r²SCAN+rVV10 gives K12OS5 (P-62m, No. 189) a net magnetization of 0.00 μ_B/atom. DFT-HSE06 predicts that NaAgBeGeO4 (Pc, No. 7) has a net magnetization of 0.00 μ_B/atom.